Simulation summary

Q: What does HSE06 on r2SCAN+rVV10 geometries give for 6-layer WS<sub>2</sub> stacked AbA BcB AbA BcB CaC AbA from bottom to top (atomic planes listed from the bottom, A/B/C for anions and a/b/c for cations) (remark: not checked against measurements)?
A: The contribution of layer 5 from the bottom to the conduction band minimum is 0.00 % and the contribution of layer 6 from the bottom to the conduction band minimum is 0.00 %.

Q: What does HSE06 on r2SCAN+rVV10 geometries give for a 6-layer stack of BN in Ab Bc Ca Bc Ab Bc stacking (atomic planes listed from the bottom, A/B/C for anions and a/b/c for cations) (remark: not checked against measurements)?
A: The contribution of layer 5 from the bottom to the conduction band minimum is 9 % and the contribution of layer 6 from the bottom to the conduction band minimum is 2 %.